## Cl substituting for Mo at the (103)[010] symmetric tilt grain boundary in C11b MoSi2, one solute atom per 0.99 nm²
RPBE results
remark: not checked against measurements
solute binding energy at the most stable site relative to a substitutional site in bulk MoSi2, negative if bound: -0.93 eV